α-cristobalite SiO2 cut along the (101) plane and hydroxylated to 4.9 Q³ Si–OH groups per nm², etch step (*O)3ZrF + HCl(g) → (*O)2ZrClF···*OH (HCl adding across the Zr-O back bond; Zr in place of the reacting Si atom), simulation box with 1.63 nm² in-plane area | transition-state theory on HSE06-D3(BJ)//r2SCAN+rVV10 with a CCSD(T) cluster correction (remark: r2SCAN+rVV10 missed its lab check on barriers) | log10 of the rate of crossing the barrier in s⁻¹ (from the gas at 1 Torr, per free site, 25 °C) 4.3 | log10 of the rate of crossing the barrier in s⁻¹ (from the gas at 1 Torr, per free site, 250 °C) 3.5 | log10 of the rate of crossing the barrier in s⁻¹ (from the gas at 1 Torr, per free site, 600 °C) 3.2
Si(111) saturated with one H on every outermost Si atom, reaction Si-H* + HfCl4 → Si-HfCl3* + HCl (ligand exchange on a hydrogen-ended surface), slab model with a 1.15 nm² lateral cell | transition-state theory on RPBE//r2SCAN+rVV10 (remark: not checked against measurements) | log10 of the rate of crossing the barrier in s⁻¹ (from the gas at 1 Torr, per free site, 100 °C) -34.1 | log10 of the rate of crossing the barrier in s⁻¹ (from the gas at 1 Torr, per free site, 200 °C) -26.6 | log10 of the rate of crossing the barrier in s⁻¹ (from the gas at 1 Torr, per free site, 300 °C) -21.7 | log10 of the rate of crossing the barrier in s⁻¹ (from the gas at 1 Torr, per free site, 400 °C) -18.2